Crystal & Space group & System & Functional & Result \\
\hline
monoclinic GaZr$_{3}$N$_{5}$ & C2/m & no spin & r2SCAN & E$_{form}$ -1.50 eV per atom \\
LiBiO2 & P4/nmm & - & r2SCAN & magnetic moment 0.00 μ_B/atom \\
AlCr7O12 & R-3 & (01-18) surface & r²SCAN+U & specific surface energy 1.67 J/m² \\
tetragonal MgWSe$_{4}$ & I-4 & - & r²SCAN+rVV10 & magnetic moment 0.00 μ_B/atom \\